{"formula": "rhodium silicide (RhSi)", "sg": "Pnma", "case": "stoichiometric composition", "xc": "r2SCAN + transition-state theory with r2SCAN vibrations", "remark": "this method missed its lab check on diffusion in compounds; a lower path may exist", "Arrhenius activation energy at 300 °C of the net-transport (not tracer) diffusivity of Rh (along a) [eV]": 4.83, "log10 of the net-transport (not tracer) diffusivity of Rh in cm²/s at 100 °C (along a)": -64.9, "log10 of the net-transport (not tracer) diffusivity of Rh in cm²/s at 300 °C (along a)": -42.2, "log10 of the net-transport (not tracer) diffusivity of Rh in cm²/s at 400 °C (along a)": -35.9, "prefactor of the net-transport (not tracer) diffusivity of Rh (along a) [cm²/s]": 2, "activation volume of the net-transport (not tracer) diffusivity of Rh (along a) [atomic volumes]": 0.98}
{"formula": "Rh2Si", "sg": "Pnma", "case": "Rh excess of 0.2 at.%", "xc": "RPBE + transition-state theory with r2SCAN vibrations", "remark": "the same calculation in r2SCAN missed its lab check on diffusion in compounds; a lower path may exist", "Arrhenius activation energy at 300 °C of the net-transport (not tracer) diffusivity of Rh (along b) [eV]": 2.61, "log10 of the net-transport (not tracer) diffusivity of Rh in cm²/s at 100 °C (along b)": -35.9, "log10 of the net-transport (not tracer) diffusivity of Rh in cm²/s at 300 °C (along b)": -23.6, "log10 of the net-transport (not tracer) diffusivity of Rh in cm²/s at 400 °C (along b)": -20.2}
{"formula": "rhodium metal (Rh)", "sg": "Fm-3m", "xc": "PBEsol + transition-state theory with r2SCAN vibrations", "remark": "the same calculation in r2SCAN missed its lab check on diffusion in compounds, but not in pure metals", "Arrhenius activation energy at 300 °C of the net-transport (not tracer) diffusivity of Rh [eV]": 4.08, "log10 of the net-transport (not tracer) diffusivity of Rh in cm²/s at 100 °C": -54.8, "log10 of the net-transport (not tracer) diffusivity of Rh in cm²/s at 300 °C": -35.6, "log10 of the net-transport (not tracer) diffusivity of Rh in cm²/s at 400 °C": -30.3}